Computed values

GFN1-xTB (tight binding) predicts that Ga5P2As2Sb (R3m, No. 160) has a shear modulus (Hill average) of 26.90 GPa and a Young's modulus (Hill average) of 70.32 GPa.